* Mo2ZnC (R-3m): DFT-r2SCAN volume 13.3 Å³ per atom
* SrLaPt2P2 (P-3m1, No. 164), +1% biaxial strain in the (0001) plane: DFT-HSE06 density of states within about 0.2 eV of the Fermi level 0.154 states/eV per atom
* half-Heusler TiPdGe: OFR2 (remark: doubtful: it includes the strain energy of another functional's geometry) energy relative to the Pnma structure 59.11 meV/atom
* C8H6S2 (P21/c, No. 14), +0.75% uniaxial strain along [001]: rVV10 hole mass (harmonic mean over directions) 3.772 m_e, energy relative to the unstrained cell 0.043 meV/atom, uniaxial stress, positive in tension 0.096 GPa
* MnCo2Pt5Ni2 (P2/m, No. 10): DFT-HSE06 (remark: doubtful: the cell isn't fully relaxed) formation energy -0.51 eV per atom
* V2MoGe6 (C222, No. 21): PET-OMAD-S (machine-learned potential) (remark: without LO-TO splitting) highest zone-center phonon frequency 282 cm⁻¹
* Ti2TaV3C4 (P-3m1), at 16 GPa: DFT-r2SCAN change in volume -6.908 %
* CrPt6Pb (P4/mmm, No. 123): OFR2 (remark: doubtful: it includes the strain energy of another functional's geometry) formation energy -0.16 eV per atom
* C4H8N10O8 (P-1, No. 2), +1.6% biaxial strain in the (010) plane: HSE06+D3(BJ) calculated band gap 3.72 eV
* LaCu3Sb2 (P-3m1, No. 164): DFT (LDA) density of states within about 0.2 eV of the Fermi level 0.126 states/eV per atom
* Ti4CuNi (P4/mmm, No. 123), at 2 GPa: DFT-HSE06 volume 14.7 Å³ per atom
* FeRhCu (P4/nmm, No. 129), on the lattice of FeRhPd: DFT-r2SCAN net magnetic moment 1.14 μB per atom